Computed values

With PBE, we obtain for a Na2MgPb(10-10) slab in P63/mmc, No. 194 (8.9 Å thick film) a ⟨dNN⟩ of 3.063 angstrom, an extent of the slab's atomic coordinates along the surface normal of 7.484 angstrom and a shortest interatomic distance d_min of 2.898 angstrom.
With PBEsol, we obtain for a Si5C(100) slab in Imm2, No. 44 (7.1 Å thick film) a ⟨dNN⟩ of 2.005 angstrom, an extent of the slab's atomic coordinates along the surface normal of 5.885 angstrom and a shortest interatomic distance d_min of 1.801 angstrom.
Calculations on a PdAu4(001) slab in C2/m, No. 12 (18.0 Å thick film) with PBEsol yield a ⟨dNN⟩ of 2.793 angstrom, an extent of the slab's atomic coordinates along the surface normal of 16.52 angstrom and a shortest interatomic distance d_min of 2.758 angstrom.
Calculations on a tungsten monophosphide(110) slab in I41md, No. 109 (5.7 Å thick film) with PBEsol yield a ⟨dNN⟩ of 2.377 angstrom, an extent of the slab's atomic coordinates along the surface normal of 4.666 angstrom and a shortest interatomic distance d_min of 2.275 angstrom.
Calculations on a sheet of ordered InTe0.75S0.25 with PBE yield a ⟨dNN⟩ of 2.746 angstrom, a thickness between the outermost atoms of 5.706 angstrom, a lattice parameter along the a axis of 4.257 angstrom, a unit-cell edge length b of 7.344 angstrom, a mean separation ⟨d⟩ between tellurium and its 3 closest neighbors of 2.858 angstrom and a mean separation ⟨d⟩ between sulfur and its 3 closest neighbors of 2.607 angstrom.
With PBEsol, we obtain for a (11-20) film of calcium subnitride (ca. 9 Å thick, outermost calcium exchanged for barium) a ⟨dNN⟩ of 2.345 angstrom, a thickness between the outermost atoms of 7.744 angstrom and a minimum distance d_min from a substitution site to any atom in the rest of the slab of 2.389 angstrom.
Calculations on a sheet of indium(II) selenide in R3m, No. 160 (2-layer) with PBE+D3(BJ) yield a ⟨dNN⟩ of 2.656 angstrom, a thickness between the outermost atoms of 13.70 angstrom and a mean interlayer distance of 8.326 angstrom.
Calculations on the (10-10) surface of Ru3Co2NiAl6 in P-3m1 (10.7 Å film) with PBEsol yield a ⟨dNN⟩ of 2.467 angstrom, an extent of the slab's atomic coordinates along the surface normal of 9.511 angstrom and a shortest interatomic distance d_min of 2.362 angstrom.
Calculations on a sheet of TiSnS2Se2 in Cm, No. 8 (layer count 1) with PBE+D3(BJ) yield a ⟨dNN⟩ of 2.507 angstrom, a thickness between the outermost atoms of 3.034 angstrom, a lattice parameter along the a axis of 3.537 angstrom and a unit-cell edge length b of 6.446 angstrom.
Calculations on the (001) surface of In in Im-3m (7.4 Å film) with PBEsol yield a ⟨dNN⟩ of 3.190 angstrom, an extent of the slab's atomic coordinates along the surface normal of 5.409 angstrom and a shortest interatomic distance d_min of 3.187 angstrom.
Calculations on a LiMg7(11-20) slab in P-6m2, No. 187 (4.8 Å thick film) with PBEsol yield a ⟨dNN⟩ of 3.061 angstrom, an extent of the slab's atomic coordinates along the surface normal of 3.114 angstrom and a shortest interatomic distance d_min of 2.988 angstrom.
With PBE, we obtain for a B1 potassium fluoride(001) slab (10.8 Å thick film) a ⟨dNN⟩ of 2.688 angstrom, an extent of the slab's atomic coordinates along the surface normal of 8.131 angstrom and a shortest interatomic distance d_min of 2.684 angstrom.
Calculations on an InGaAl2N4(010) slab in Cm, No. 8 (8.1 Å thick film) with r2SCAN yield a ⟨dNN⟩ of 1.888 angstrom, an extent of the slab's atomic coordinates along the surface normal of 6.822 angstrom and a shortest interatomic distance d_min of 1.788 angstrom.
With PBE, we obtain for a CrB-type HfNi(001) slab (4.1 Å thick film) a ⟨dNN⟩ of 2.494 angstrom, an extent of the slab's atomic coordinates along the surface normal of 1.961 angstrom and a shortest interatomic distance d_min of 2.494 angstrom.
With PBE, we obtain for a Hf3CN2(100) slab in C2/m, No. 12 (9.7 Å thick film) a ⟨dNN⟩ of 2.211 angstrom, an extent of the slab's atomic coordinates along the surface normal of 7.974 angstrom and a shortest interatomic distance d_min of 2.172 angstrom.
With PBEsol, we obtain for a VCrSe2(10-10) slab in P-3m1, No. 164 (6.3 Å thick film) (remark: not the ground state) a ⟨dNN⟩ of 2.452 angstrom, an extent of the slab's atomic coordinates along the surface normal of 5.116 angstrom and a shortest interatomic distance d_min of 2.386 angstrom.
With r2SCAN, we obtain for a HfTaN2(11-20) slab in P-6m2, No. 187 (9.0 Å thick film) a ⟨dNN⟩ of 2.131 angstrom, an extent of the slab's atomic coordinates along the surface normal of 7.576 angstrom and a shortest interatomic distance d_min of 2.003 angstrom.
With PBE+D3(BJ), we obtain for a sheet of 2H-lanthanum(II) bromide (layer count 1) a ⟨dNN⟩ of 3.042 angstrom, a thickness between the outermost atoms of 3.856 angstrom and a lattice parameter along the a axis of 4.076 angstrom.
With r2SCAN, we obtain for a lithium scandium oxide(001) slab in P41212, No. 92 (9.9 Å thick film) a ⟨dNN⟩ of 1.929 angstrom, an extent of the slab's atomic coordinates along the surface normal of 8.317 angstrom and a shortest interatomic distance d_min of 1.851 angstrom.
Calculations on a MgAg(10-10) slab in R-3m, No. 166 (6.0 Å thick film) with LDA yield a ⟨dNN⟩ of 2.740 angstrom, an extent of the slab's atomic coordinates along the surface normal of 5.178 angstrom and a shortest interatomic distance d_min of 2.709 angstrom.
Calculations on a sheet of MgPb3O4 in I4mm (2 layers) with rev-vdW-DF2 yield a ⟨dNN⟩ of 2.131 angstrom, a thickness between the outermost atoms of 7.309 angstrom and a mean interlayer distance of 4.934 angstrom.
Calculations on a sheet of Hf2ZrNb2S10 in Cm, No. 8 (2-layer) with PBE+D3(BJ) yield a ⟨dNN⟩ of 2.502 angstrom, a thickness between the outermost atoms of 8.841 angstrom and a mean interlayer distance of 5.747 angstrom.
Calculations on the (110) surface of B2 RuAl in Pm-3m (17.0 Å film) with PBE yield a ⟨dNN⟩ of 2.593 angstrom, an extent of the slab's atomic coordinates along the surface normal of 14.83 angstrom and a shortest interatomic distance d_min of 2.586 angstrom.
With PBEsol, we obtain for a (0001) film of Co (about 12 Å thick, with Ir for the outermost Co) a ⟨dNN⟩ of 2.439 angstrom, a thickness between the outermost atoms of 10.26 angstrom and a minimum distance d_min from a substitution site to any atom in the rest of the slab of 2.575 angstrom.
Calculations on a sheet of ordered TaTe1.5S0.5 with PBEsol yield a ⟨dNN⟩ of 2.598 angstrom, a thickness between the outermost atoms of 3.989 angstrom, a lattice parameter along the a axis of 7.079 angstrom, a unit-cell edge length b of 12.34 angstrom, a mean separation ⟨d⟩ between sulfur and its 3 closest neighbors of 2.426 angstrom and a mean separation ⟨d⟩ between tellurium and its 3 closest neighbors of 2.800 angstrom.
With PBE, we obtain for a CoCrSi2(001) slab in P21, No. 4 (9.1 Å thick film) a ⟨dNN⟩ of 2.328 angstrom, an extent of the slab's atomic coordinates along the surface normal of 7.952 angstrom and a shortest interatomic distance d_min of 2.260 angstrom.
With PBE, we obtain for an In3PAsSb(100) slab in Imm2, No. 44 (8.9 Å thick film) a ⟨dNN⟩ of 2.651 angstrom, an extent of the slab's atomic coordinates along the surface normal of 7.312 angstrom and a shortest interatomic distance d_min of 2.556 angstrom.
Calculations on a (110) film of AuInSn (ca. 9 Å thick, outermost indium exchanged for bismuth) with PBE yield a ⟨dNN⟩ of 2.908 angstrom, a thickness between the outermost atoms of 7.306 angstrom and a minimum distance d_min from a substitution site to any atom in the rest of the slab of 2.928 angstrom.
With PBEsol, we obtain for a HfMoSi(010) slab in Pnma, No. 62 (3.5 Å thick film) a ⟨dNN⟩ of 2.459 angstrom, an extent of the slab's atomic coordinates along the surface normal of 2.071 angstrom and a shortest interatomic distance d_min of 2.243 angstrom.
With PBE, we obtain for a MnP-type platinum monogermanide(100) slab (11.6 Å thick film) a ⟨dNN⟩ of 2.505 angstrom, an extent of the slab's atomic coordinates along the surface normal of 10.82 angstrom and a shortest interatomic distance d_min of 2.463 angstrom.
With PBE, we obtain for a rutile vanadium(IV) oxide(100) slab in P42/mnm, No. 136 (11.5 Å thick film) a ⟨dNN⟩ of 1.859 angstrom, an extent of the slab's atomic coordinates along the surface normal of 11.14 angstrom and a shortest interatomic distance d_min of 1.753 angstrom.
With PBEsol, we obtain for a LiAsSe2(010) slab in Cc, No. 9 (10.8 Å thick film) a ⟨dNN⟩ of 2.454 angstrom, an extent of the slab's atomic coordinates along the surface normal of 8.348 angstrom and a shortest interatomic distance d_min of 2.328 angstrom.